Calculated properties

Compound	Symmetry	Case	Functional	Remark	Result
ClO⁻-mediated Si–H bond oxidation of the Si model cluster SiH(SiH₃)₂–H in water	-	extra explicit H2O: 3, etchant: 1 mol/L, reaction type: multistep oxidation	LC-ωPBE-D3(BJ)/SMD//B3LYP-D4	this method missed its lab check; the change with temperature is unreliable	log10 of the Eyring rate constant per bond (s⁻¹) at 80 °C and 1 M etchant -7.2
CH₂OH* → CHOH* + H* on the Si-terminated CoSi₂(111) surface	-	-	rev-vdW-DF2	-	dTS(C-H), breaking bond 1.63 Å; abs(ν_imag) at the TS, rigid slab 722 cm^-1; net adsorbate charge at the transition state from Bader analysis -0.71 e; ZPE correction to the forward barrier -0.14 eV
MgO	Fm-3m	P on Mg's site, charge +3, no free-carrier scattering, 1e20 defects/cm³	r2SCAN + T-matrix and Boltzmann transport	this method missed its lab check on dopants that give free carriers	LTC at room temperature with the defect modelled solely by its mass difference ΔM 52.9 W/(m K)
monoclinic HfO2(010) between TiN(001) electrodes	-	Hf atom (bonded to 7 O at 1.96 to 2.78 Å; 2.9 Å into the monoclinic HfO2(010) from the electrode's outer plane) in a stack	r2SCAN ΔSCF	atoms' shifts narrowly missed their lab check; one small model of the interface; the stack has a lower, rebuilt form; a final state screened by an electron from the metal, up to 1 eV under the poorly screened one; the oxide's binding energies are probably too high	Hf 4f XPS binding energy difference (solid vs. Fermi level minus gas-phase HfF₄ vs. vacuum level) -8.04 eV
dissociation of adsorbed CHNH into adsorbed HCN and H on Cu(111)	-	-	optB88-vdW//rev-vdW-DF2	the same calculation in rev-vdW-DF2 missed its lab check	forward barrier Ea,fwd, referenced to the adsorbed reactant 1.38 eV
a-SiO₂ with a surface OH coverage of 4.1 per nm²	-	inhibitor layer of pinacolborane (bound by HBpin + H* → BC6H12O2* + H2), A = 1.45 nm² per cell	HSE06-D3(BJ)//r2SCAN+rVV10	r2SCAN+rVV10 missed its lab check on layers' densities and losses; one patch of a glass that a learned potential made; sensitive to the site; the slab has a lower form; this layer may not form	maximum coverage before sites run out or added molecules gain over 1.0 eV less than the first 2.8 molecules per nm²
In₂O₃ (amorphous)	-	O atom (bonded to 4 In; 3.43 Å from the defect) at an O vacancy (charge 0; the missing O was bonded to 3 In; nearest metals In at 1.8 Å, In at 1.8 Å, In at 2.5 Å, In at 3.4 Å and In at 3.7 Å)	LAK on r2SCAN geometries	such values missed their lab check; a learned potential made the glass	electric quadrupole coupling constant C_Q of the O-17 nucleus -2.71 MHz
amorphous In-Ga-Zn oxide (In:Ga:Zn = 4:1:1)	-	O atom (bonded to 4 In; 3.27 Å from the defect) at an O vacancy holding one H (charge +1; as H on metal; the missing O was bonded to 2 In and 1 Ga; nearest metals In at 2.0 Å, In at 2.2 Å, Ga at 2.9 Å, In at 3.3 Å and In at 3.9 Å)	LAK on r2SCAN geometries	such values missed their lab check; a learned potential made the glass; includes a lasting rearrangement of the glass	electric quadrupole coupling constant C_Q of the O-17 nucleus 2.40 MHz
bare W(100)	-	one impact of a neutral 25 eV He atom, incident along the normal, on a line that passes 1.18 Å from W at the top and 1.37 Å from W 1.5 Å below the top, slab at 0 K	r2SCAN molecular dynamics	not checked against measurements; one trajectory, not a mean	final translational energy E_f of scattered He 20.98 eV; final-to-initial energy ratio of scattered He 83.9 %; polar exit angle θf of scattered He, measured from the normal 24 deg; lab-frame scattering angle of reflected He w.r.t. its incident direction 156 deg
amorphous InGaZnO_x (In/Ga/Zn molar ratio 2/2/1)	-	Ga atom (bonded to 5 O; 2.70 Å from the defect) at interstitial H (charge -1; as a hydroxyl; nearest metals Ga at 2.3 Å, In at 2.6 Å, In at 2.7 Å, Ga at 2.7 Å and In at 2.9 Å)	DFT (r2SCAN)	not checked against measurements; a learned potential made the glass; the structure isn't a minimum in HSE06; metals trap two of the electrons, and in HSE06 such forms are almost never as stable as charge +1; without the cell's charged background, about 0.2 eV higher per unit of positive charge; with the core hole its sign may differ	Ga 1s BE shift (initial state only) vs. mean Ga BE of the defect-free film -0.11 eV; ΔEB(Ga 1s, initial state) with respect to the same site in the defect-free cell 0.07 eV
gaseous NiH(NH2)Cl2	-	-	ωB97M-V//ωB97X-V	spin-contaminated; a species has a lower, rearranged form	2S+1 (ground state) 1
amorphous ternary oxide containing indium and zinc in a mole ratio of 1 to 1	-	O atom (bonded to 3 In and 1 Zn at 2.19 to 2.26 Å), pristine structure from quench run 2	r2SCAN with semicore states	such values missed their lab check; a learned potential made the glass	electric quadrupole coupling constant C_Q of the O-17 nucleus -2.60 MHz